hydroxyl-terminated monoclinic HfO2 (-111) (terminal OH: 2.3 nm⁻², bridging OH: 2.3 nm⁻², H2O: 2.3 nm⁻²), C atom (in C4F5; bonded to 2 F and C) of reacted hexafluorobutadiene (split into F (on Hf) and C4F5 (on O)), 0.76 nm⁻² coverage
functional: r2SCAN ΔSCF on r2SCAN+rVV10 geometries
remark: not checked against measurements; other products may be lower; less sure, as electrons probably drifted into a level that the hole pulls down
C 1s core-electron binding energy shift (ΔCEBE) relative to C bound to 2 F and C in an isolated C4F6 molecule: -2.07 eV
final-state contribution to the C 1s core-level shift relative to C bonded to 2 F and C in gas-phase C4F6: -1.13 eV

OH-terminated α-cristobalite SiO2(101) bearing 4.9 single Si–OH groups per square nanometer, C atom (in a molecule with no bond to the surface; bonded to 2 H, N and C; one of 2 alike) of intact adsorbed SiH3(NEt2), 0.61 nm⁻² coverage
functional: HSE06 ΔSCF on r2SCAN+rVV10 geometries
remark: not checked against measurements
core-level C 1s binding-energy shift (relative to C bonded to 2 H, N and C in gaseous SiH3(NEt2)): -0.23 eV